| Formula | Space group | Case | Theory | Result |
|---|---|---|---|---|
| CaIrO3-type MgGeO$_3$ | - | at p = 4 GPa | SCAN+rVV10 | directional harmonic mean hole mass ⟨1/m$_h$*⟩⁻¹ 1.655 m_e |
| AlGa$_2$N$_2$P | P3m1, No. 156 | - | r2SCAN | mean atomic volume 13.7 Å3/atom |